Calculated properties

F on O's site next to F on O's site in MgO (Fm-3m) (charge +1, spin 1/2, about D2h symmetry, nucleus: Mg with 5 O at 2.04 to 2.10 Å and 1 F at 2.19 Å, 3.09 Å from the atom with the most spin, mean of 4 alike) was studied in r²SCAN on HSE06 geometries (remark: this charge is never the stable one; the isotropic part lacks core polarization), where its isotropic hyperfine constant a(²⁵Mg) equals -9.45 MHz and its axial component b of the ²⁵Mg hyperfine tensor (A_∥ = A_iso + 2b) equals -0.32 MHz. Within all-electron r²SCAN ΔSCF on r²SCAN+rVV10 geometries, a C atom (bonded to 3 F and C) of gaseous 2,2,2-trifluoroethanol (CF3CH2OH) (isolated molecule) is found to have a C 1s chemical shift referenced to the carbon atom bonded to 4 H in the free CH₄ molecule of 7.55 eV. Within DFT (r2SCAN), an O atom (bonded to 3 Ga; 3.05 Å from the defect) at an O vacancy (charge +2; the missing O was bonded to 3 Ga; nearest metals Ga at 2.4 Å, Ga at 2.5 Å, Ga at 2.7 Å, Ga at 3.1 Å and Ga at 3.7 Å) in non-crystalline Ga₂O₃ (remark: not checked against measurements; a learned potential made the glass; includes a lasting rearrangement of the glass; without the cell's charged background, about 0.2 eV higher per unit of positive charge; with the core hole its sign may differ) is found to have an O 1s XPS binding energy shift (initial-state approximation) referenced to the mean of all O sites in the defect-free film of 0.12 eV and an initial-state chemical shift of the O 1s XPS binding energy from the same atom's defect-free value of 0.17 eV. Within rev-vdW-DF2//r²SCAN+rVV10, the ligand transfer F* + GeCl4 → Cl* + GeFCl3, which hands Cl to a top Zn atom (originally bonded to 4 F and 1 O) on fluorinated wurtzite ZnO(10-10), with 11.9 F per nm² (1.34 nm² cell) (remark: r2SCAN+rVV10 missed its lab check on barriers; a more strongly bound state lies off this path; the surface is metastable, as it has a lower form) is found to have an overall barrier including desorption (largest rise from any state to a later one) of 0.50 eV. An O atom (of a hydroxyl; neighbours Ga at 1.91 Å (which has 4 O), Zn at 2.06 Å (4 O), Zn at 2.15 Å (4 O); H at 0.980 Å; 0.98 Å from the defect) at interstitial H (charge -1; as a hydroxyl; nearest metals Ga at 2.4 Å, Zn at 2.4 Å, Zn at 2.5 Å, Zn at 2.6 Å and Zn at 2.7 Å) in amorphous ternary oxide containing gallium and zinc in a mole ratio of 1 to 2 was studied in r²SCAN ΔSCF (remark: a learned potential made the glass; metals trap two of the electrons, and in HSE06 such forms are almost never as stable as charge +1; without the cell's charged background, about 0.2 eV higher per unit of positive charge), where its O 1s binding energy relative to the average for oxygen in the defect-free film equals 1.87 eV. F at the O position adjacent to an O vacancy in ZrSiO₄ (zirconium silicate) (I4₁/amd) (charge +1, atom: O with 1 Si at 1.65 Å and 2 Zr at 2.14 to 2.25 Å, 2.4 Å from the defect) was studied in r²SCAN ΔSCF (remark: such values missed their lab check), where its O 1s core-electron binding energy shift (ΔCEBE) relative to the pristine lattice equals 0.42 eV, its initial-state contribution to the O 1s core-level shift relative to the perfect crystal equals 0.51 eV and its final-state contribution to the O 1s core-level shift relative to the perfect crystal equals -0.09 eV. Within r²SCAN+rVV10, a bilayer of H-MoSTe (Te-Mo-S from the bottom) on H-MoSTe (S-Mo-Te from the bottom) with its upper layer shifted 5/12 of the cell's long diagonal from AbA AcA stacking (sites lettered from the bottom, anions in capitals, AbA BaB is at 1/3) (remark: not checked against measurements) is found to have an energy relative to AbA BaB stacking of 14.06 meV per unit cell and a vdW gap d_vdW (atomic plane to atomic plane) of 3.718 angstrom. The removal of one surface atom as Ir(g) on initially bare Ir(100), after adsorbing 6.8 Br per nm² (1.18 nm² cell) was studied in rev-vdW-DF2//r²SCAN+rVV10 (remark: not checked against measurements; an upper bound), where its minimum removal energy over the sites sampled, any ligands coming from the surface equals 8.09 eV.